VSi2 (space group P6222, no. 180), random substitution of vanadium by silicon, defect-to-lattice-site ratio 3.2:100, corresponding to 10% of the vanadium positions by DFT-PBEsol => smallest nearest-neighbour separation between vanadium atoms 3.04 angstrom, shortest V–Si distance 2.40 angstrom, smallest nearest-neighbour separation between silicon atoms 2.41 angstrom